Ga4Zn in Fmmm | r2SCAN | average Bader charge of Zn 0.04 e | average Bader charge of Ga -0.01 e
BaCuSb in I41md | r2SCAN+rVV10 | energy offset between the first and second valence bands 0.22 eV
Au2GeLaZn in I-4m2 | r2SCAN | 450 nm reflectance 53 % | 550 nm reflectance 60 % | 633 nm reflectance 61 % | 650 nm reflectance 61 %
Gd2TeSe2 in Immm | HSE06 | calculated smallest valence-to-conduction band separation at the same k-point 2.11 eV | calculated band gap including spin-orbit coupling 2.00 eV
GaO6SbZn2 in R3 | HSE06 | calculated smallest valence-to-conduction band separation at the same k-point 3.43 eV | calculated band gap including spin-orbit coupling 3.43 eV | calculated direct band gap with SOC 3.43 eV
ordered Sr0.5Ca0.5Rh2 in F-43m | HSE06 | calculated electronic band gap 0.00 eV
Ba4NpHf3O12 in Im-3m | r2SCAN | volume per atom 15.3 Å³/atom
SrIn2Sn6 in Cmmm | r2SCAN | average QTAIM atomic volume of Sr 19.7 Å3 | average QTAIM atomic volume of In 26.3 Å3 | average QTAIM atomic volume of Sn 30.6 Å3
Bi2Sn3Te6 in R3m | r2SCAN+rVV10 | average QTAIM atomic volume of Bi 27.8 Å3 | average QTAIM atomic volume of Sn 27.2 Å3 | average QTAIM atomic volume of Te 38.8 Å3
GeO6RhSb in P-31c | r2SCAN | G 119 GPa | Young's modulus 302 GPa | lateral contraction ratio ν 0.27 | crystallographic density Dx 6.95 g/cc | inverse volume compressibility 208 GPa | universal anisotropy factor AU 0.43
CuHfRhZr in F-43m | r2SCAN | average QTAIM atomic volume of Hf 14.5 Å3 | average QTAIM atomic volume of Zr 14.1 Å3 | average QTAIM atomic volume of Rh 23.6 Å3 | average QTAIM atomic volume of Cu 17.0 Å3
Sr2UO2N2 in I4/mmm | HSE06 | calculated smallest valence-to-conduction band separation at the same k-point 2.22 eV | calculated band gap including spin-orbit coupling 1.90 eV | calculated direct band gap with SOC 1.90 eV